Computed values

[r2SCAN+rVV10] initially bare anatase TiO2(001) surface at an adsorbed HBr coverage of 7.0 nm⁻², 1.28 nm^2 surface supercell (remark: a rebuilt layer, which a real surface needn't reach; from a provisional projection; the starting surface has a lower form): ICOHP before modification, averaged over the intact back bonds between Ti and lifted surface O bound to 2 added H = -2.69 eV, mean ICOHP per surviving O–Ti back bond on the modified surface (lifted surface O bonded to 2 of the added H atoms) = -3.04 eV